Calculated properties

| Compound | Space group | Case | Functional | Remark | Local moment of the impurity atom [Bohr magnetons] | Defect-induced magnetic moment change ΔM [Bohr magnetons] |
|---|---|---|---|---|---|---|
| fcc Co | - | substitutional iron impurity (Fe_Co) | RPBE | - | 2.6 | 0.9 |
| bcc Fe | Im-3m | Si on Fe's site | GGA-PBEsol | - | 0.0 | -2.9 |
| hcp Ti | - | substitutional manganese impurity (Mn_Ti) | GGA-PBEsol | - | 2.8 | 3.4 |
| cubic Cu | Fm-3m, No. 225 | chromium–vacancy pair (V_Cu–Cr_Cu), in the lowest-lying minimum on its diffusion path | GGA-PBEsol | - | 3.1 | 4.0 |
| fcc Rh | - | substitutional cobalt impurity (Co_Rh) | RPBE | - | 1.9 | 2.8 |
| fcc Al | - | manganese–vacancy pair (V_Al–Mn_Al), in the lowest-lying minimum on its diffusion path | r²SCAN | - | 3.3 | 3.3 |
| cubic Au | Fm-3m, No. 225 | substitutional ruthenium impurity (Ru_Au) | GGA-PBEsol | - | 0.0 | 0.0 |
| orthorhombic NiSi | Pnma, No. 62 | complex formed by a nickel-site vacancy and manganese at the nickel position (V_Ni–Mn_Ni), in the lowest-lying minimum on its diffusion path | r²SCAN | not checked against measurements | 1.7 | 1.6 |
| Ag | Fm-3m | Ru on Ag's site next to a vacancy of Ag, in the lowest form on its migration path | GGA-PBEsol | - | 0.0 | 0.0 |
| hexagonal close-packed Ru | - | substitutional cobalt impurity (Co_Ru) | GGA-PBEsol | - | 0.0 | 0.0 |
| W | Im-3m | Mn on W's site | RPBE | a doubtful electronic state | 2.5 | 2.7 |
| body-centered cubic Ta | - | substitutional chromium impurity (Cr_Ta) | r²SCAN | - | 2.5 | 1.5 |
| body-centered cubic Mo | - | substitutional chromium impurity (Cr_Mo) | r²SCAN | - | 1.1 | 0.6 |
| fcc Ni | - | substitutional beryllium impurity (Be_Ni) | GGA-PBEsol | - | 0.0 | -1.8 |
| fcc Ir | Fm-3m | Fe on Ir's site | GGA-PBEsol | - | 2.3 | 2.3 |
| C54 TiSi2 | Fddd | Mn on Ti's site next to a vacancy of Ti, in the lowest form on its migration path | GGA-PBEsol | not checked against measurements | 0.0 | 0.0 |